Calculated properties

## RhSi (Pnma), Sn diffusion by exchange with a vacancy, Si-site species + V_Si pair, cell setting with b < a < c
optB86b-vdW on r²SCAN geometries results
remark: not checked against measurements
solute–vacancy binding enthalpy at 0 K (positive when the pair is bound): 0.30 eV

## Mo (Im-3m), Ru-Ru pair (Ru on Mo's site), 108-site supercell, 4.44 Å apart, on lattice sites 4.46 Å apart, sharing 2 host neighbours
r²SCAN results
remark: this method missed its lab check on indium's pairs in Cu and Ag
E_bind (> 0 attractive, < 0 repulsive): -0.029 eV

## (-111)-oriented monoclinic HfO2 after surface hydroxylation (2.3 × 10¹⁴ terminal and 2.3 × 10¹⁴ bridging OH groups/cm²), Cl atom (in Cl5W; bonded to W; Cl-W 2.28 Å; one of 2 alike) of reacted WCl6 (split into Cl5W (on Hf and O) and Cl (on Hf)), adsorption density 0.76 nm⁻²
r²SCAN+rVV10 results
remark: other products may be lower
height above the topmost non-hydrogen atom of the adsorbate-free surface: 2.0 Å

## a 2-atom Re cluster on a free monolayer of MoS2, with one top S in 16 missing, lowest form found, unreacted with the surface
rev-vdW-DF2 results
remark: the same calculation in r2SCAN+rVV10 missed its lab check; each separated part has a vacancy of its own; rests on an intact structure that is metastable against reacting with the surface; the flat form isn't level
binding energy per atom relative to isolated adatoms (positive = bound): 0.22 eV
E_detach (one atom to an isolated adatom): 0.43 eV

## ordered Ga0.75Al0.25P (P-43m), Ir_Ga, atomically ordered alloy
HSE results
remark: a lower state may be missing
zero-phonon line (ZPL) for electron capture at q = +1: 1.60 eV
Franck-Condon shift d_FC for capture of an electron by a center of charge +1: 0.24 eV
average vibrational quantum for electron capture by a centre of charge +1: 29 meV
Huang–Rhys factor (lower bound) for electron capture in the +1 charge state: 8.3
classical barrier for nonradiative electron capture in the +1 charge state: 1.95 eV
luminescence band maximum for radiative capture of an electron by the defect with charge +1: 1.37 eV

## AlNi3 (Pm-3m), antisite mixing between the sublattices, LRO parameter S = 0.90 (S = 1 ordered, S = 0 random), ferromagnetic starting moments, static lattice, direction-averaged, two-current model with spin channels in parallel
PBEsol + Kubo-Greenwood results
remark: not checked against measurements; spin mixing could raise it; spin-orbit coupling, which is left out, would probably raise it; functionals differ widely on it; any ferromagnetism of this host is weak, and may not be real
ρ_res: 49.3 micro-ohm cm

## amorphous In-Ga-Zn oxide (In:Ga:Zn = 1:3:6), O atom (neighbours Ga at 1.82 Å (which has 4 O), Zn at 1.93 Å (4 O), Zn at 1.93 Å (5 O)), defect-free, quenched sample 6, 1 eV broadening, energy scale calibrated to ZnO's measured peak
r²SCAN with half a core hole results
remark: such values missed their lab check; a learned potential made the glass
O K-edge absorption threshold (taken at a cross-section of 0.25 Mb): 532.25 eV
centroid energy of the O K-edge absorption spectrum between 528 and 548 eV: 539.15 eV
E_peak (O K-edge XAS, peak 1 of 4): 534.7 eV
hν at the 2nd of 4 O K-edge absorption maxima: 540.5 eV
hν at O K-edge XAS peak 3 of 4: 543.4 eV
4th peak energy in O K-XANES (of 4 peaks): 546.5 eV

## solid La(C5Me5)2(C5HMe4) (C5HMe4 has SMILES Cc1c(C)c(C)[cH-]c1C), molecular crystal, space group P-1, Z = 4 in the primitive cell, hypothetical structure based on the Dy analogue
r²SCAN+rVV10//rev-vdW-DF2 results
remark: the same calculation in rev-vdW-DF2 missed its lab check on differences between like compounds
static sublimation energy without vibrational contributions: 155.6 kJ/mol
molar enthalpy of sublimation at T = 298 K, taken as the electronic sublimation energy minus 2RT: 150.6 kJ/mol